Calculated properties

interstitial H near the interface of SiO2 on 4H-SiC(1-100), 1.7 Å into the amorphous SiO2 from interface 1, bonded to 1 O at charge +1, bonded to 1 O at charge -1 by HISS (remark: one site in one model; its rebonding leaves an atom further out short of a bond; involves a charge that breaks a bond of the interface's own; the H stays a proton, with its electrons on the stack's own atoms; the same calculation in HSE06 missed its lab check) -> thermodynamic charge-state transition energy (+1/0) measured from the valence band top of 4H-SiC 1.23 eV, thermodynamic charge-state transition energy (0/-1) measured from the valence band top of 4H-SiC 2.43 eV